phenacite-type Zn$_{2}$GeO$_{4}$ by r²SCAN+rVV10 => m*$_{DOS}$,e 0.30 m0, hole density-of-states effective mass 8.89 m0, minimum CB to CB+1 separation ΔE$_{min}$ around the CBM 2.71 eV, lightest principal electron mass 0.29 m0, effective electron mass m$_{n}$* in the direction of largest mass 0.31 m0, abs(E$_{c}$↑ − E$_{c}$↓) 0.00 eV
KNa$_{2}$NbS$_{4}$ (No. 114) by r²SCAN+rVV10 => m*$_{DOS}$,e 1.63 m0, hole density-of-states effective mass 2.98 m0, minimum CB to CB+1 separation ΔE$_{min}$ around the CBM 0.03 eV, lightest principal electron mass 1.09 m0, effective electron mass m$_{n}$* in the direction of largest mass 2.31 m0, abs(E$_{c}$↑ − E$_{c}$↓) 0.00 eV
Si11C13 (P63cm) by a calculation of effective masses (r²SCAN on HSE06's structure, without spin-orbit coupling) => m*$_{DOS}$,e 0.74 m0, hole density-of-states effective mass 1.90 m0, average hole effective mass 1.16 m0, minimum CB to CB+1 separation ΔE$_{min}$ around the CBM 0.07 eV, lightest principal electron mass 0.38 m0, effective electron mass m$_{n}$* in the direction of largest mass 0.77 m0
SbO(AsO4) (Pnma) by r²SCAN+rVV10 => m*$_{DOS}$,e 0.34 m0, hole density-of-states effective mass 6.59 m0, minimum CB to CB+1 separation ΔE$_{min}$ around the CBM 1.93 eV, lightest principal electron mass 0.30 m0, effective electron mass m$_{n}$* in the direction of largest mass 0.41 m0, abs(E$_{c}$↑ − E$_{c}$↓) 0.00 eV
CsKAgNbS4 (C2/c) by r²SCAN+rVV10 => m*$_{DOS}$,e 4.99 m0, hole density-of-states effective mass 4.37 m0, minimum CB to CB+1 separation ΔE$_{min}$ around the CBM 0.01 eV, lightest principal electron mass 2.15 m0, effective electron mass m$_{n}$* in the direction of largest mass 28.16 m0, abs(E$_{c}$↑ − E$_{c}$↓) 0.00 eV
Ag$_{2}$MgSn$_{2}$Cl$_{8}$ (No. 34) by r²SCAN+rVV10, without spin-orbit coupling, at 300 K => m*$_{DOS}$,e 1.81 m0, hole density-of-states effective mass 0.98 m0
orthorhombic SiS$_{2}$ by r²SCAN+rVV10, without spin-orbit coupling, at 300 K => m*$_{DOS}$,e 1.47 m0, hole density-of-states effective mass 3.13 m0
BiAlO$_{3}$ (No. 26) by r2SCAN => m*$_{DOS}$,e 0.57 m0, hole density-of-states effective mass 0.78 m0, minimum CB to CB+1 separation ΔE$_{min}$ around the CBM 0.00 eV, lightest principal electron mass 0.35 m0, effective electron mass m$_{n}$* in the direction of largest mass 0.37 m0, abs(E$_{c}$↑ − E$_{c}$↓) 0.00 eV
BeSiN$_{2}$ (No. 19) by a calculation of effective masses (r²SCAN on HSE06's structure, without spin-orbit coupling) => m*$_{DOS}$,e 0.92 m0, hole density-of-states effective mass 4.19 m0, average hole effective mass 2.07 m0, minimum CB to CB+1 separation ΔE$_{min}$ around the CBM 0.14 eV, lightest principal electron mass 0.45 m0, effective electron mass m$_{n}$* in the direction of largest mass 0.80 m0
KSrBi(BO$_{3}$)$_{2}$ (No. 11) by r²SCAN+rVV10 => m*$_{DOS}$,e 1.00 m0, hole density-of-states effective mass 3.37 m0, minimum CB to CB+1 separation ΔE$_{min}$ around the CBM 0.00 eV, lightest principal electron mass 0.57 m0, effective electron mass m$_{n}$* in the direction of largest mass 0.67 m0, abs(E$_{c}$↑ − E$_{c}$↓) 0.00 eV
VTe$_{4}$ (No. 124) by r²SCAN+rVV10 => m*$_{DOS}$,e 1.26 m0, hole density-of-states effective mass 4.22 m0, minimum CB to CB+1 separation ΔE$_{min}$ around the CBM 0.47 eV, lightest principal electron mass 0.35 m0, effective electron mass m$_{n}$* in the direction of largest mass 1.79 m0, abs(E$_{c}$↑ − E$_{c}$↓) 0.00 eV
ScSbO4 (P2/c) by r²SCAN+rVV10 => m*$_{DOS}$,e 0.59 m0, hole density-of-states effective mass 6.19 m0, minimum CB to CB+1 separation ΔE$_{min}$ around the CBM 1.14 eV, lightest principal electron mass 0.46 m0, effective electron mass m$_{n}$* in the direction of largest mass 1.08 m0, abs(E$_{c}$↑ − E$_{c}$↓) 0.00 eV
Tl$_{4}$ZrO$_{4}$ (No. 2) by r²SCAN, without spin-orbit coupling, at 300 K => m*$_{DOS}$,e 2.31 m0, hole density-of-states effective mass 2.91 m0
GaSbO$_{4}$ (No. 14) by r²SCAN+rVV10 => m*$_{DOS}$,e 0.26 m0, hole density-of-states effective mass 1.52 m0, minimum CB to CB+1 separation ΔE$_{min}$ around the CBM 3.93 eV, lightest principal electron mass 0.23 m0, effective electron mass m$_{n}$* in the direction of largest mass 0.30 m0, abs(E$_{c}$↑ − E$_{c}$↓) 0.00 eV
ZnBeS2 (Pmc21) by r2SCAN => m*$_{DOS}$,e 0.77 m0, hole density-of-states effective mass 0.99 m0, minimum CB to CB+1 separation ΔE$_{min}$ around the CBM 0.22 eV, lightest principal electron mass 0.28 m0, effective electron mass m$_{n}$* in the direction of largest mass 0.74 m0, abs(E$_{c}$↑ − E$_{c}$↓) 0.00 eV
InGaF$_{6}$ (No. 148) by r²SCAN+rVV10 => m*$_{DOS}$,e 0.51 m0, hole density-of-states effective mass 12.29 m0, lightest principal electron mass 0.48 m0, effective electron mass m$_{n}$* in the direction of largest mass 0.53 m0, abs(E$_{c}$↑ − E$_{c}$↓) 0.00 eV, closest approach in energy of the top valence band to the next lower band around the VBM 0.00 eV
Mg$_{15}$ZnS$_{16}$ (No. 35) by r2SCAN => m*$_{DOS}$,e 0.28 m0, hole density-of-states effective mass 5.66 m0, minimum CB to CB+1 separation ΔE$_{min}$ around the CBM 0.21 eV, lightest principal electron mass 0.28 m0, effective electron mass m$_{n}$* in the direction of largest mass 0.29 m0, abs(E$_{c}$↑ − E$_{c}$↓) 0.00 eV
HgF$_{2}$ (No. 136) by r²SCAN+rVV10 => m*$_{DOS}$,e 0.59 m0, hole density-of-states effective mass 8.91 m0, minimum CB to CB+1 separation ΔE$_{min}$ around the CBM 4.38 eV, lightest principal electron mass 0.47 m0, effective electron mass m$_{n}$* in the direction of largest mass 0.89 m0, abs(E$_{c}$↑ − E$_{c}$↓) 0.00 eV
BaSnF6 (R-3) by r2SCAN => m*$_{DOS}$,e 0.67 m0, hole density-of-states effective mass 27.78 m0, minimum CB to CB+1 separation ΔE$_{min}$ around the CBM 4.45 eV, lightest principal electron mass 0.67 m0, effective electron mass m$_{n}$* in the direction of largest mass 0.70 m0, abs(E$_{c}$↑ − E$_{c}$↓) 0.00 eV
Na$_{3}$LiPt$_{4}$As$_{4}$S$_{8}$ (No. 1) by r2SCAN => m*$_{DOS}$,e 1.40 m0, hole density-of-states effective mass 2.46 m0, average effective mass of holes with the r²SCAN functional 1.07 m0, minimum CB to CB+1 separation ΔE$_{min}$ around the CBM 0.05 eV, lightest principal electron mass 0.44 m0, effective electron mass m$_{n}$* in the direction of largest mass 1.06 m0
HfV$_{4}$O$_{6}$ (No. 62) by r²SCAN+U, without spin-orbit coupling, at 300 K => m*$_{DOS}$,e 10.70 m0, hole density-of-states effective mass 10.73 m0
Ba$_{2}$SiS$_{4}$ (No. 11) by r²SCAN+rVV10, without spin-orbit coupling, at 300 K => m*$_{DOS}$,e 1.53 m0, hole density-of-states effective mass 3.04 m0
tetragonal garnet CaGeO$_{3}$ by r2SCAN => m*$_{DOS}$,e 0.42 m0, hole density-of-states effective mass 8.38 m0, minimum CB to CB+1 separation ΔE$_{min}$ around the CBM 1.55 eV, lightest principal electron mass 0.43 m0, effective electron mass m$_{n}$* in the direction of largest mass 0.44 m0, abs(E$_{c}$↑ − E$_{c}$↓) 0.00 eV
Cs3AuI2 (Amm2) by r²SCAN+rVV10 => m*$_{DOS}$,e 1.50 m0, hole density-of-states effective mass 2.70 m0, minimum CB to CB+1 separation ΔE$_{min}$ around the CBM 1.27 eV, lightest principal electron mass 0.32 m0, abs(E$_{c}$↑ − E$_{c}$↓) 0.00 eV, vertical energy gap from the conduction band edge to the next band up 1.41 eV